Mg_4 cluster on the hydroxylated (-111) surface of monoclinic HfO2 with 2.3 nm⁻² terminal OH and 2.3 nm⁻² bridging OH, non-reacted adsorption configuration / r2SCAN+rVV10 (remark: this method missed its lab check; may include a change of the surface itself) / ΔE(upright or heaped − flat-lying) 0.35 eV